DFT (LDA) run on AlGa₂MgCa, (100)-oriented film, ca. 11 Å thick finished: DOS within ~0.2 eV of EF = 0.416 states/eV per atom
DFT (r2SCAN) run on Rh₂Ti₂Y (I4/mmm, #139), (100) facet, 8.4 Å thick finished: DOS within ~0.2 eV of EF = 1.285 states/eV per atom
hybrid DFT (HSE06) run on La₅As₄S (I4/mmm, #139), (110) facet, 12.1 Å thick finished: DOS within ~0.2 eV of EF = 0.201 states/eV per atom
DFT-PBEsol run on Al₂Zn₂Mg (I4/mmm, #139), (100) facet, 5.8 Å thick (remark: doubtful) finished: DOS within ~0.2 eV of EF = 0.508 states/eV per atom
DFT (r2SCAN) run on Mg2Au9 (C2/m), (001) surface, 6.2 Å film finished: DOS within ~0.2 eV of EF = 0.308 states/eV per atom
OFR2 run on NbK₂Cl₆ (P3̄m1, #164) finished: DOS within ~0.2 eV of EF = 1.105 states/eV per atom
hybrid DFT (HSE06) run on ZnCaBa₄ (P4/mmm, #123), (110) facet, 8.7 Å thick finished: DOS within ~0.2 eV of EF = 0.938 states/eV per atom
hybrid DFT (HSE06) run on Pd6Ge2S (P-62m) finished: DOS within ~0.2 eV of EF = 0.281 states/eV per atom
hybrid DFT (HSE06) run on Hf2As (P-62m), (10-10) surface, 6.2 Å film finished: DOS within ~0.2 eV of EF = 0.359 states/eV per atom
DFT (r2SCAN) run on Sn₂Rh (I4/mcm, #140), (101) facet, 6.4 Å thick finished: DOS within ~0.2 eV of EF = 0.459 states/eV per atom
DFT (LDA) run on GaPd₂MgSr (I4̄m2, #119) finished: DOS within ~0.2 eV of EF = 0.460 states/eV per atom
DFT-PBEsol run on MoNb₁₀ (C2/m, #12), (001) facet, 6.2 Å thick finished: DOS within ~0.2 eV of EF = 1.122 states/eV per atom
MS1 run on MoTiSe₄ (C2/m, #12), 2D slab, 1-layer finished: DOS within ~0.2 eV of EF = 0.519 states/eV per atom
r2SCAN+SOC run on La₃P₂S (P3̄m1, #164), (112̄0) facet, 6.3 Å thick finished: DOS within ~0.2 eV of EF = 0.420 states/eV per atom
r2SCAN+SOC run on Ba3RuN3 (P63/m), (0001) surface, 5.5 Å film finished: DOS within ~0.2 eV of EF = 1.212 states/eV per atom
DFT-PBEsol run on NbAu2Zn3 (P4/mmm), (101) surface, 8.3 Å film (remark: doubtful) finished: DOS within ~0.2 eV of EF = 0.530 states/eV per atom
DFT (r2SCAN) run on Pd₂Sc₂Ca (P4/mbm, #127), (100) facet, 7.8 Å thick finished: DOS within ~0.2 eV of EF = 0.871 states/eV per atom
MS-PBEl run on Ir₈Ta (I4/mmm, #139) finished: DOS within ~0.2 eV of EF = 0.895 states/eV per atom
DFT (r2SCAN) run on GaPdRh (I4mm, #107), (100) facet, 11.6 Å thick finished: DOS within ~0.2 eV of EF = 0.666 states/eV per atom
DFT-PBEsol run on CuAu₄ (I4/m, #87), (100) facet, 6.4 Å thick (remark: doubtful) finished: DOS within ~0.2 eV of EF = 0.349 states/eV per atom
DFT-PBEsol run on ordered Ba₀.₅Sr₀.₅Au₂ (Immm, #71) finished: DOS within ~0.2 eV of EF = 0.311 states/eV per atom, G_VRH = 19.59 GPa, aggregate Young's modulus Y (VRH) = 52.68 GPa, νH = 0.344, longitudinal wave velocity of the polycrystalline aggregate = 2.761 km s⁻¹, aggregate shear-wave velocity VS = 1.345 km s⁻¹
DFT-PBEsol run on La₂BaO₂ (I4/mmm, #139), (100) facet, 8.3 Å thick finished: DOS within ~0.2 eV of EF = 0.988 states/eV per atom
hybrid DFT (HSE06) run on Al₄NiIr₂Ru (P4mm, #99), (110) facet, 10.5 Å thick finished: DOS within ~0.2 eV of EF = 0.260 states/eV per atom
r2SCAN+SOC run on PdBaP (P6̄m2, #187) finished: DOS within ~0.2 eV of EF = 0.493 states/eV per atom, average electron speed at the Fermi level = 5.281 10⁵ m/s